First-principles data

Crystal & Case & Method & Remark & Result \\
\hline
the reaction Al(CH3CH(CH2)CH3)2(Me-amd)* → Al(CH3CH(CH2)CH3)(Me-amd)* + CH3CH(CH2)CH3* on Al/Rh-terminated RhAl(110) & Me-amd: N,N'-dimethylacetamidinate & harmonic transition-state theory on RPBE//rev-vdW-DF2 & - & log10 of the backward rate constant in s⁻¹ (300 °C, per site at unit coverages) 0.7; log10 of the reaction probability per collision from the gas (300 °C) -17.0 \\
gas-phase reaction Mg(Me-amd)2 + H2O → Mg(OH)(Me-amd) + HMe-amd & Me-amd: N,N'-dimethylacetamidinato & transition-state theory on ωB97M-V//PBE0-D3(BJ) & not checked against measurements; the saddle lies below the separated products; the reactants first form a complex; the barrier from the reactants' complex may be much higher & log10 of the rate per molecule in s⁻¹ under 100 Pa of the co-reactant (200 °C) 4.1; log10 of the rate per molecule in s⁻¹ under 100 Pa of the co-reactant (300 °C) 5.1; log10 of the rate per molecule in s⁻¹ under 100 Pa of the co-reactant (400 °C) 5.1 \\
*CH2CC → *CHCC + *H on t-MoSi2(112) (tetragonal phase, Si-terminated) & - & r2SCAN+rVV10//rev-vdW-DF2 & the same calculation in rev-vdW-DF2 missed its lab check & activation barrier from the adsorbed reactant 0.96 eV \\
conversion of adsorbed Al(C2H5)2 and adsorbed TaF5 into adsorbed Al(C2H5)2F and adsorbed TaF4 on Al-terminated Al3Ta(110) & - & RPBE//rev-vdW-DF2 & this method puts whole depositions too far uphill & reaction energy (each species adsorbed separately) -0.75 eV \\